At the optB88-vdW//r2SCAN+rVV10 level, the reaction [C6H6N]* + Si2Cl6 → Cl* + [C6H6N]Si(SiCl3)Cl2 at a full inhibitor layer of aniline (bound by aniline → C6H6N* + ½ H2; 4.5 per nm²) on clean TiN(100) (1.78 nm² surface unit cell) (remark: not checked against measurements; a higher saddle may lie on the way; its electronic state is in doubt) shows an activation barrier (from the adsorbed state) of 2.64 eV. According to r2SCAN+rVV10, the reaction [C6H5FN]* + Ru(tmm)(CO)3 → [C6H5FN]Ru(tmm)(CO)2* + CO (Ru(tmm)(CO)3 = tricarbonyl(trimethylenemethane)ruthenium) at a full inhibitor layer of FC6H4NH2 (bound by FC6H4NH2 → C6H5NF* + ½ H2; 2.5 per nm²) on Ru(0001) (clean surface) (1.57 nm² surface unit cell) (remark: an unconfirmed saddle) has a Bader charge of the reacting N atom at the transition state of -1.14 e, a Bader charge of the reacting Ru atom at the transition state of 0.86 e and a Bader charge of the reacting C atom at the transition state of 1.09 e. According to transition-state theory on ωB97M-V//r2SCAN+rVV10, RuO4 adsorbed on SiO2(101) (α-cristobalite, 4.9 surface Cl/nm²) (supercell area 1.63 nm², p_gas = 10 Pa) (remark: not checked against measurements) has a log10 of the equilibrium fractional coverage by the intact molecule, ignoring reactions (250 °C) of -8.2. According to ωB97M-V//r2SCAN+rVV10, the reaction O-H* + HfCl4 → O-HfCl3* + HCl at a full inhibitor layer of butyl(dimethylamino)dimethylsilane (bound by SiMe2(nBu)(NMe2) + H* → SiC6H15* + C2H7N; 2.5 per nm²) on amorphous HfO2 with 6.7 OH per nm² (1.19 nm² cell) (remark: not checked against measurements; one patch of a glass that a learned potential made; other bonds change too) has a reaction energy (from the separated reactants to the adsorbed products) of 0.02 eV. At the transition-state theory on rev-vdW-DF2//r2SCAN+rVV10 level, the reaction [C2H5O]* + Ru(EtCp)2 → EtCp* + [C2H5O]Ru(EtCp) (Ru(EtCp)2 = bis(ethylcyclopentadienyl)ruthenium) at a full inhibitor layer of ethanol (bound by EtOH + OH* → C2H5O* + H2O; 3.4 per nm²), less one molecule per cell, on amorphous MoO3 with 4.1 OH/nm² (model of the native oxide on Mo) (supercell area 1.46 nm², p_gas = 10 Pa) (remark: not checked against measurements; no saddle was found; one patch of a glass that a learned potential made; the adsorbed precursor is ionized, so this holds only at about one per cell; the products lie above the transition state; with estimated vibrations) shows a log10 of the net rate per site in s⁻¹, ignoring competing reactions (150 °C) of -22.4, a log10 of the net rate per site in s⁻¹, ignoring competing reactions (250 °C) of -17.4 and a log10 of the net rate per site in s⁻¹, ignoring competing reactions (350 °C) of -14.1. At the transition-state theory on HSE06-D3(BJ)//r2SCAN+rVV10 level, H2 adsorbed on β-Si3N4(0001) with 6.0 OH and 6.0 NH per nm², carrying the product of O-H* + Mo(MeCp)(CO)2(NO) → O-Mo(CO)2(NO)* + MeCpH (1.50 nm² cell, gas at 10 Pa) (remark: not checked against measurements; the precursor's own reaction is doubtful; the slab has a lower form) shows a log10 of the equilibrium fractional coverage by the intact molecule, ignoring reactions (250 °C) of -8.6. According to rev-vdW-DF2//r2SCAN+rVV10, tetrakis(dimethylamido)hafnium adsorbed on a full inhibitor layer of aniline (bound by aniline → C6H6N* + ½ H2; 3.5 per nm²) on (2×1)-O/W(110) with 1/2 ML of O at 3-fold sites (1.70 nm² surface unit cell) (remark: not checked against measurements) has a molecular adsorption energy (negative if bound) of -0.53 eV. At the rev-vdW-DF2//r2SCAN+rVV10 level, HfCl4 adsorbed on a full inhibitor layer of pinacolborane (bound by HBpin → BC6H12O2* + ½ H2; 2.7 per nm²), less one molecule per cell, on bare Cu(111) (1.48 nm² cell) (remark: not checked against measurements; the inhibitors move aside, over an unknown barrier) shows a molecular adsorption energy (negative if bound) of -1.10 eV. At the optB88-vdW//r2SCAN+rVV10 level, the reaction Ru(CO)3(tmm·H)* + H2 → RuH(CO)3* + tmm·H2 on amorphous WO3 with 4.1 OH per nm² (a model of tungsten's native oxide), carrying the product of O-H* + Ru(tmm)(CO)3 → O-Ru(CO)3(tmm·H)* (1.46 nm² surface unit cell) (remark: not checked against measurements; one patch of a glass that a learned potential made) shows a reaction energy (from the separated reactants to the adsorbed products) of -0.55 eV, a reaction energy (from the separated reactants to the separated products) of -0.04 eV and a desorption energy of the gaseous product of 0.51 eV. According to transition-state theory on r2SCAN+rVV10, MoCl5 adsorbed on OH/H-terminated Si(100)-(2×1) (one of each per dimer, all OH on the same side of the dimer row) (1.18 nm² surface unit cell) (remark: not checked against measurements; a lower, reacted state exists; includes a surface proton's move) has a Arrhenius activation energy of molecular desorption (250 °C) of 1.64 eV, a log10 of the prefactor of molecular desorption in s⁻¹ (250 °C) of 19.2, a log10 of the rate constant of molecular desorption in s⁻¹ (150 °C) of -0.3, a log10 of the rate constant of molecular desorption in s⁻¹ (250 °C) of 3.4, a log10 of the rate constant of molecular desorption in s⁻¹ (350 °C) of 6.0 and a log10 of the rate constant of molecular desorption in s⁻¹ (450 °C) of 7.8. At the transition-state theory on HSE06-D3(BJ)//r2SCAN+rVV10 level, the reaction O-H* + Ru(EtCp)(NC4H4) → O-Ru(NC4H4)* + EtCpH (Ru(EtCp)(NC4H4) = (ethylcyclopentadienyl)(pyrrolyl)ruthenium) on hydroxylated m-ZrO2(-111) surface (4.5 bridging OH/nm²) (supercell area 1.33 nm², p_gas = 10 Pa) (remark: r2SCAN+rVV10 missed its lab check on sticking probabilities; a higher saddle may lie on the way; an upper limit) shows a log10 of the net rate per site in s⁻¹, ignoring competing reactions (150 °C) of -14.0, a log10 of the net rate per site in s⁻¹, ignoring competing reactions (250 °C) of -7.8, a log10 of the net rate per site in s⁻¹, ignoring competing reactions (350 °C) of -4.5 and a log10 of the net rate per site in s⁻¹, ignoring competing reactions (450 °C) of -3.8.